DFT results

With r2SCAN, we obtain for Mn2Ga2Sn (P-3m1, no. 164) a lattice constant a of 4.463 Å, a lattice constant c of 5.101 Å, a density of 6.947 g/cm³, a mean distance to the nearest neighbour of 2.546 Å and a shortest distance between two atoms of 2.516 Å.

Calculations on a free-standing 2D crystal of PdSnSe4 (P2/m, no. 10) (2 layers) with HSE06+D3(BJ) yield an electron affinity of 5.0 eV.

Calculations on Ti2Te3 (R-3, no. 148) with HSE06 yield a density of states within about 0.4 eV of the Fermi level of 0.472 states/eV per atom.

Calculations on a HfZr4C4(1 0 0) slab (I4/m, no. 87) (11.1 Å film) with r²SCAN+SOC (remark: doubtful: it includes the strain energy of another functional's geometry) yield a surface energy of 2.3 J/m².

With r2SCAN, we obtain for Li11PbNb4O16 (P2, no. 3) a lattice constant a of 6.202 Å, a lattice constant b of 6.234 Å and a lattice constant c of 8.481 Å.

When SnO2 (P42/mnm) is measured, the electron affinity is 4.8 eV. With HSE06@PBE, we obtain for a SnO2(0 0 1) slab (Fd-3m, no. 227) (9.0 Å film) an electron affinity of 4.9 eV.

Calculations on L10 VIr (P4/mmm, no. 123) with PBEsol+DMFT yield a largest lasting moment of a d shell in the paramagnet of 0.311 μB and a largest instantaneous moment of a d shell of 1.868 μB.

With HSE06, we obtain for Mn substituting for Ta (Mn_Ta) in L12 TaRh3 (Pm-3m, no. 221) (1 in 8) a substitution energy of 1.9 eV.